Computed values

With RPBE//r²SCAN+rVV10, we obtain for the etch step (*O)3SiF + MeOH(g) → (*O)2SiF(OCH3) + *OH (MeOH breaking the Si-O back bond) on OH-functionalized amorphous SiO2 at 4.1 OH/nm² (Si site with initial bond lengths Si-F 1.58 Å and Si-O 1.60, 1.61, 1.63 Å, breaking the 1.63 Å bond, 1.45 nm² cell) (remark: r2SCAN+rVV10 missed its lab check on barriers; one patch of a glass that a learned potential made; one site of one small amorphous model; the reference surface relaxed to a lower form; the surface is metastable, as it has a lower form) a ΔE‡ relative to the adsorbed reactants of 1.43 eV, a ΔETS vs. isolated reactants of 1.35 eV and a backward activation energy Ea,b of 2.16 eV. With ωB97M-V//ωB97X-D3(BJ), we obtain for the gas-phase ion-pair formation e⁻ + Se(OMe) → Se⁻ + OCH3⁺ (rearranged) + e⁻ (remark: not checked against measurements) a thermodynamic threshold (T = 0 K) of 7.53 eV. Calculations on Cl trapped at a vacancy of Al in RuAl (space group Pm-3m) (Cl adjacent to 8 Ru and 6 Al, including the cost of creating the vacancy, HCl as Cl source with H2 as by-product, elemental reservoir for the removed Al) with r²SCAN+rVV10 on rescaled r²SCAN geometries (remark: not checked against measurements) yield a dissolution energy neglecting zero-point vibrations of 5.08 eV and an energy of solution corrected for zero-point vibrations using r2SCAN frequencies of 5.06 eV. With harmonic transition-state theory on RPBE//rev-vdW-DF2, we obtain for the elementary step CH2CHCH* → C2H2* + CH2* on Si-terminated RhSi(011) in the MnP structure (b < a < c setting) a log10 of the rate constant of the forward reaction in s⁻¹ at 200 °C of -6.0, a log10 of the rate constant of the forward reaction in s⁻¹ at 300 °C of -2.6, a log10 of the rate constant of the forward reaction in s⁻¹ at 400 °C of -0.3 and a log10(k_rev/s⁻¹) at 300 °C, per site at unit coverages of 3.3.